Calculated properties

When a pair made of a C-on-Si antisite and Al at the Si position in 4H-carborundum in P6₃mc, hexagonal (4H polytype, charge -1, C1 symmetry, local vibrational mode: the 3rd highest of 3, mostly of atoms other than the defect's C, in a phonon gap) is calculated with r2SCAN, the fractional contribution to the mode kinetic energy from one C neighbor 1.71 Å from the defect's C is 0.50, the fractional contribution to the mode kinetic energy from one C neighbor 1.69 Å from the defect's C is 0.12 and the fraction of the mode's kinetic energy localized on the defect's C atom is 0.09. When a pair made of H at an interstitial site and Be at the Ga position in zinc blende gallium monoarsenide (charge 0, C3v symmetry, local vibrational mode: the 2nd highest of 4, 2-fold degenerate) is calculated with r2SCAN, the fraction of the mode's kinetic energy localized on the defect's Be atom is 0.90, the fraction of the mode's kinetic energy localized on the defect's H atom is 0.03, the highest single-atom kinetic energy fraction of the mode among 3 As neighbors at 2.23 Å from the defect Be atom is 0.02, the mode kinetic energy fraction on As at 2.23 Å from the defect Be atom (2nd highest value among 3 such neighbors) is 0.02 and the fractional contribution to the mode's kinetic energy from the 3rd largest contributor of 3 arsenic atoms 2.23 Å from the defect's beryllium is 0.02. We ran r2SCAN on a pair made of H at an interstitial site and H at an interstitial site in o-hafnium(IV) oxide in Pca2₁, orthorhombic (charge 0, C1 symmetry, local vibrational mode: the highest of 4, mainly a stretch of H-H) and found that its fraction of the mode's kinetic energy on the other of the two defect H atoms is 0.52 and its mode kinetic energy fraction on one of the two defect H atoms is 0.48. We ran r2SCAN on a pair made of interstitial O and H at an interstitial site in bixbyite diindium trioxide (charge +1, C1 symmetry, local vibrational mode: the 3rd highest of 4, a bend or wag of H across its bond to O) and found that its fraction of the mode's kinetic energy localized on the defect's H atom is 0.92, its fractional contribution to the kinetic energy of the mode from one oxygen atom located 1.02 Å from the defect hydrogen is 0.04, its fractional contribution to the kinetic energy of the mode from one oxygen atom located 1.48 Å from the defect oxygen is 0.02 and its angle between ⟨111⟩ and the displacement of the defect H atom is 2 degrees. When C on Si's site next to interstitial H in diamond cubic Si in Fd-3m (charge 0, C3v symmetry, local vibrational mode: the 2nd highest of 4, a bend or wag of H across its bond to C, 2-fold degenerate) is calculated with r2SCAN, the fraction of the mode's kinetic energy localized on the defect's H atom is 0.89 and the fraction of the mode's kinetic energy localized on the defect's C atom is 0.10. When As on Si's site next to B on Si's site in α-quartz SiO2 in P3221 (charge 0, C1 symmetry, local vibrational mode: the highest of 3, in a phonon gap) is calculated with r2SCAN (remark: the structure may be metastable in r2SCAN), the kinetic energy distribution (KED) fraction for one arsenic atom in the vicinity of the defect is 0.05, the fractional contribution to the mode's kinetic energy from the 3rd largest contributor of 3 oxygen atoms 1.42 Å from the defect's boron is 0.03 and the vibration angle of the defect's B atom with respect to the c-axis is 63 degrees. When a pair made of a Zr monovacancy and Si at the Hf position in ordered Hf₀.₅Zr₀.₅O₂ in Pc, monoclinic (polar orthorhombic phase, Hf and Zr in alternate (001) planes, charge -4, C1 symmetry, local vibrational mode: the highest of 4, mainly a stretch of O-Si) is calculated with r2SCAN, the fractional contribution to the kinetic energy of the mode from one oxygen atom located 1.58 Å from the defect silicon is 0.60 and the fraction of the mode's kinetic energy localized on the defect's Si atom is 0.36. When a pair made of H at an interstitial site and H at an interstitial site in MgO (magnesium monoxide) in Fm-3m, cubic (charge 0, C3v symmetry, local vibrational mode: the 3rd highest of 4, mainly a rattling of the whole H2 molecule, 2-fold degenerate) is calculated with r2SCAN (remark: the structure may be metastable in r2SCAN; the structure changed as it relaxed), the mode kinetic energy fraction on one of the two defect H atoms is 0.72 and the fraction of the mode's kinetic energy on the other of the two defect H atoms is 0.19. When a pair made of C at the Si position and B at the Si position in β-trisilicon tetranitride in P6₃/m, hexagonal (charge 0, C1 symmetry, local vibrational mode: the 5th highest of 5, in a phonon gap) is calculated with r2SCAN (remark: may lie within the host's longitudinal optical band), the fractional contribution to the kinetic energy of the mode from one nitrogen atom located 1.57 Å from the defect boron is 0.02, the fractional contribution to the kinetic energy of the mode from one nitrogen atom located 1.58 Å from the defect boron is 0.02 and the vibration angle of the defect's B atom with respect to the c-axis is 83 degrees. When a pair made of H at an interstitial site and an Al monovacancy in wurtzite aluminium nitride in P6₃mc, hexagonal (charge -2, Cs symmetry, local vibrational mode: the 3rd highest of 3, a bend or wag of H across its bond to N) is calculated with r2SCAN, the fraction of the mode's kinetic energy localized on the defect's H atom is 0.80, the fractional contribution to the kinetic energy of the mode from one nitrogen atom located 1.03 Å from the defect hydrogen is 0.12 and the vibration angle of the defect's H atom with respect to the c-axis is 87 degrees. When a pair made of Sn at the Ga position and Li at the Ga position in wurtzite gallium mononitride (charge 0, C1 symmetry, local vibrational mode: the 4th highest of 5, in a phonon gap) is calculated with r2SCAN, the fraction of the mode's kinetic energy localized on the defect's Li atom is 0.32, the fractional contribution to the kinetic energy of the mode from one nitrogen atom located 1.99 Å from the defect lithium is 0.22, the normalised kinetic energy distribution (KED) weight of the Ga atom contributing more to the mode out of 2 nearby is 0.08, the fraction of the mode's kinetic energy on a nearby Ga atom (smaller contribution of 2 such atoms) is 0.07, the fractional contribution to the kinetic energy of the mode from one nitrogen atom located 1.98 Å from the defect lithium is 0.06 and the fractional contribution to the kinetic energy of the mode from one nitrogen atom located 2.19 Å from the defect lithium is 0.04. We ran r2SCAN on a pair made of H at an interstitial site and O at the As position in zinc blende aluminium arsenide (charge 0, Cs symmetry, local vibrational mode: the 8th highest of 10 found about its light atoms, in a phonon gap) (remark: further local modes may be missing) and found that its fractional contribution to the kinetic energy of the mode from one aluminum atom located 1.86 Å from the defect hydrogen is 0.29, its fraction of the mode's kinetic energy localized on the defect's O atom is 0.14, its proportion of the vibrational mode's kinetic energy carried by an Al neighbour 1.88 Å away from the O of the defect (greater share of 2 such neighbours) is 0.08, its mode kinetic energy fraction on Al at 1.88 Å from the defect O atom (lower value of 2 such neighbors) is 0.08, its normalised kinetic energy distribution (KED) weight of the As atom contributing more to the mode out of 2 nearby is 0.07 and its fraction of the mode's kinetic energy on a nearby As atom (smaller contribution of 2 such atoms) is 0.07. We ran r2SCAN on Na on Zn's site next to interstitial H in wurtzite ZnO in P63mc (charge 0, Cs symmetry, local vibrational mode: the 4th highest of 4, mostly of atoms other than the defect's H, in a phonon gap) and found that its fractional contribution to the kinetic energy of the mode from one oxygen atom located 0.97 Å from the defect hydrogen is 0.63, its kinetic energy distribution (KED) fraction for one sodium atom in the vicinity of the defect is 0.18 and its fraction of the mode's kinetic energy localized on the defect's H atom is 0.04. We ran r2SCAN on N on O's site next to a vacancy of La in rhombohedral LaAlO3 in R-3c (charge +2, C1 symmetry, local vibrational mode: the 2nd highest of 3 found about its light atoms, an asymmetric O-N-O stretch) (remark: the structure may be metastable in r2SCAN; further local modes may be missing) and found that its fraction of the mode's kinetic energy localized on the defect's N atom is 0.61, its fractional contribution to the kinetic energy of the mode from one oxygen atom located 1.29 Å from the defect nitrogen is 0.20, its fractional contribution to the kinetic energy of the mode from one oxygen atom located 1.28 Å from the defect nitrogen is 0.15 and its vibration angle of the defect's N atom with respect to the c-axis is 36 degrees. We ran r2SCAN on a pair made of H at an interstitial site and Y at the Al position in α-aluminum(III) oxide (charge +1, C1 symmetry, local vibrational mode: the 3rd highest of 3, a bend or wag of H across its bond to O) (remark: may lie within the host's longitudinal optical band) and found that its fraction of the mode's kinetic energy localized on the defect's H atom is 0.49, its fractional contribution to the kinetic energy of the mode from one oxygen atom located 0.99 Å from the defect hydrogen is 0.07 and its vibration angle of the defect's H atom with respect to the c-axis is 78 degrees. When a S-on-Zn antisite in zinc blende ZnS (charge -1, C1 symmetry, local vibrational mode: the only one, mainly a stretch of S-S) is calculated with r2SCAN (remark: may depend on the cell's size and k-points), the fractional contribution to the kinetic energy of the mode from one sulfur atom located 2.09 Å from the defect sulfur is 0.51, the fraction of the mode's kinetic energy localized on the defect's S atom is 0.45 and the angle between ⟨111⟩ and the displacement of the defect S atom is 11 degrees. We ran r2SCAN on C at an interstitial site in zinc blende Si₀.₅Ge₀.₅ (an ordered alloy, charge +1, C2v symmetry, local vibrational mode: the 4th highest of 4, in a phonon gap) and found that its fraction of the mode's kinetic energy localized on the defect's C atom is 0.80 and its angle between ⟨110⟩ and the displacement of the defect C atom is 0 degrees. When interstitial H next to interstitial O in InGaZnO4 in P2/m (Ga and Zn ordered in rows, charge -1, C1 but nearly Cs symmetry, local vibrational mode: the 4th highest of 4 found about its light atoms) is calculated with r2SCAN (remark: the defect has a further local mode, which wasn't calculated), the fractional contribution to the mode kinetic energy from the greater contributor of 2 oxygen atoms 2.36 Å from the defect's oxygen is 0.55, the fraction of the mode's kinetic energy localized on the defect's H atom is 0.17, the mode KE fraction on an O neighbour at 2.36 Å from the defect O (lower value of 2 such neighbours) is 0.10 and the fraction of the mode's kinetic energy localized on the defect's O atom is 0.06. We ran r2SCAN on N at an interstitial site in C (carbon) in Fd-3m, cubic (charge +1, C2 but nearly C2v symmetry, local vibrational mode: the 2nd highest of 3, mostly of atoms other than the defect's N) and found that its mode KE fraction on one C (1.25 Å from defect N) is 0.50, its normalised kinetic energy distribution (KED) weight of the C atom contributing more to the mode out of 2 nearby is 0.24 and its fraction of the mode's kinetic energy on a nearby C atom (smaller contribution of 2 such atoms) is 0.21. We ran r2SCAN on F at an interstitial site in diamond-cubic germanium in Fd-3m, cubic (at the measured lattice, charge +1, C2 symmetry, local vibrational mode: the only one, an asymmetric Ge-F-Ge stretch) and found that its fraction of the mode's kinetic energy localized on the defect's F atom is 0.92, its higher of the kinetic energy distribution (KED) fractions for the 2 germanium atoms 1.90 Å from the defect's fluorine is 0.04, its lower of the kinetic energy distribution (KED) fractions for the 2 germanium atoms 1.90 Å from the defect's fluorine is 0.04 and its angle between ⟨111⟩ and the displacement of the defect F atom is 1 degrees. When Al on Y's site next to Si on Y's site in cubic Y2O3 in Ia-3 (charge -1, C1 symmetry, local vibrational mode: the highest of 5 found about its light atoms) is calculated with r2SCAN (remark: the structure may be metastable in r2SCAN), the fractional contribution to the kinetic energy of the mode from one oxygen atom located 1.73 Å from the defect silicon is 0.33, the fractional contribution to the kinetic energy of the mode from one oxygen atom located 1.79 Å from the defect aluminum is 0.25, the fraction of the mode's kinetic energy localized on the defect's Si atom is 0.13, the fraction of the mode's kinetic energy localized on the defect's Al atom is 0.11, the fractional contribution to the kinetic energy of the mode from one oxygen atom located 1.82 Å from the defect aluminum is 0.03 and the fractional contribution to the kinetic energy of the mode from one oxygen atom located 1.80 Å from the defect silicon is 0.03. We ran r2SCAN on a pair made of a Ga monovacancy and N at the O position in β-gallium sesquioxide (charge +4, at a 4-fold site of Ga and a 4-fold site of O, C1 but nearly Cs symmetry, local vibrational mode: the highest of 3, mainly a stretch of O-N) and found that its fraction of the mode's kinetic energy localized on the defect's N atom is 0.70, its fractional contribution to the kinetic energy of the mode from one oxygen atom located 1.24 Å from the defect nitrogen is 0.23, its proportion of the vibrational mode's kinetic energy carried by an O neighbour 1.26 Å away from the N of the defect (greater share of 2 such neighbours) is 0.03 and its mode kinetic energy fraction on O at 1.26 Å from the defect N atom (lower value of 2 such neighbors) is 0.03. We ran r2SCAN on a pair made of H at an interstitial site and Mg at the Zr position in monoclinic zirconium(IV) oxide (charge -1, C1 symmetry, local vibrational mode: the 2nd highest of 2, a bend or wag of H across its bond to O) and found that its fraction of the mode's kinetic energy localized on the defect's H atom is 0.96.